formula, system, theory, remark, E_b (positive means attraction) for E_F = E_v + E_g/2 [eV]
baddeleyite-type hafnium oxide, v_Hf-S_O pair, hybrid DFT (HSE06), S_O–v_Hf(0) can rearrange into a lower defect; S_O–v_Hf can rearrange into a lower defect; v_Hf(-4) may not be converged, 4.08